Calculated properties

At the DFT-r2SCAN level, Pr6N3S4Br (103) (Pnma, No. 62) (terminated by Br (out of SBr), with PrS, PrBr, S, S (out of SBr) and S beneath) shows a shift of the outer Br atoms toward the vacuum, relative to the slab midplane of 0.78 angstrom.